Q: What does PET-OMat-S (machine-learned potential) give for a (11-20)-oriented surface of MgCdTe2 (magnesium cadmium telluride) [P3m1] (4.6 Å thick)?
A: The surface energy is 0.20 J/m2.

Task: estimate the PET-OMat-S (machine-learned potential) result for the (010) surface of MnP-type PtGe [Pnma] (5.6 Å film).
Answer: surface energy 1.02 J/m2